Q: What does HSE06 on r2SCAN geometries give for an O atom (bonded to 1 In, 1 Ga and 2 Zn; 2.62 Å from the defect) at an O vacancy holding one H (charge -1; as H on metal; the missing O was bonded to 1 In, 1 Ga and 2 Zn; nearest metals Zn at 1.7 Å, Ga at 2.0 Å, Zn at 2.3 Å, In at 2.5 Å and Zn at 3.2 Å) in a-InGaZnO4 at a low density of 4.75 g/cm³ (remark: such values missed their lab check; a learned potential made the glass; it may ionize in a larger cell; metals trap two of the electrons, and in HSE06 such forms are almost never as stable as charge +1)?
A: The quadrupole coupling C_Q of ¹⁷O is 2.92 MHz.